First-principles data

1. L10 NiPt [P4/mmm], Si substituting for Pt, 1 in 16: GGA-PBEsol density of states within about 0.4 eV of the Fermi level 1.488 states/eV per atom, spin polarisation near the Fermi level -28.20 %, net spin moment of the cell 12.72 μB, largest spin moment on one atom 0.612 μB
2. Mn₂CoPtNi₈ [P2/m, monoclinic], point defect V_Ni⁰ (site 4 of 5), 24 atoms/cell: GGA-PBEsol density of states within about 0.4 eV of the Fermi level 1.400 states/eV per atom, spin polarisation near the Fermi level -12.82 %, net spin moment of the cell 23.97 μB, largest spin moment on one atom 3.094 μB
3. Nb3V2N5 [P-6m2]: r²SCAN density of states within about 0.4 eV of the Fermi level 0.174 states/eV per atom
4. A15 trivanadium silicide: GGA-PBEsol density of states within about 0.4 eV of the Fermi level 1.252 states/eV per atom
5. NbVMo₂ [Fm3̄m, cubic]: HSE density of states within about 0.4 eV of the Fermi level 0.605 states/eV per atom
6. Sc4SiTe3 [P2/c], neutral Si vacancy, 32-atom cell: r²SCAN density of states within about 0.4 eV of the Fermi level 0.574 states/eV per atom
7. VWB4 [Pmmm]: r²SCAN density of states within about 0.4 eV of the Fermi level 0.448 states/eV per atom, energy of mixing from VB2 and WB2 in the P6/mmm structure -9.517 meV/atom
8. Ag₄Al₅ [C2/m, monoclinic], point defect Pb_Ag (next to 5 Ag and 7 Al), 1 out of 12: DFT-LDA density of states within about 0.4 eV of the Fermi level 0.323 states/eV per atom